{"compound": "hcp magnesium metal", "space_group": "P6_3/mmc", "system": "-3.6% strain applied along the [11-20] axis", "method": "r2SCAN", "cell parameter along the c axis [Å]": 5.147, "calculated density [g/cc]": 1.819, "mean nearest-neighbour (NN) spacing [Å]": 3.077, "distance from magnesium to the closest atom in its first coordination shell [Å]": 3.077, "distance from magnesium to the furthest atom in its first coordination sphere [Å]": 3.197, "mean transverse normal strain [%]": 1.041, "experiment": "unstrained Mg (P63/mmc): density = 1.74 g/cm³ (cast); unstrained Mg (hcp, P63/mmc): a = 3.209, c = 5.209 Å (300 K)"}
{"compound": "Sc2H2ClBr3", "space_group": "P3m1", "method": "LDA", "c13 [GPa]": 11.22, "c33 [GPa]": 42.80, "c44 [GPa]": 9.68, "νH": 0.248}
{"compound": "Ti2Pt2GeSi", "space_group": "R3m", "method": "MACE-MPA-0 (machine-learned potential)", "remark": "without LO-TO splitting", "highest-frequency Γ mode without LO–TO splitting [1/cm]": 301}
{"compound": "C4Nb2TaV", "space_group": "Pmmm", "method": "PET-MAD-S 1.6 (machine-learned potential)", "E_f [eV per atom]": -0.65}
{"compound": "Al4CdO8Zn", "space_group": "R3m", "method": "LDA", "theoretical Eg^dir [eV]": 2.433}
{"compound": "RuTa2", "space_group": "I4/mmm", "method": "revTPSS", "E_f [eV per atom]": -0.28}
{"compound": "Mo2Pt3Ni", "space_group": "P-6m2", "method": "PBEsol", "calculated density [g/cc]": 16.11, "mean nearest-neighbour (NN) spacing [Å]": 2.672, "lattice constant a [Å]": 2.763, "cell parameter along the c axis [Å]": 13.03, "average distance from the Pt site to its 12 nearest neighbors [Å]": 2.729}
{"compound": "BaO8S2Sr", "space_group": "R-3", "system": "under 10 GPa pressure", "method": "r2SCAN", "lowest optical-branch frequency at the BZ center (negative for an imaginary mode) [1/cm]": -42.20}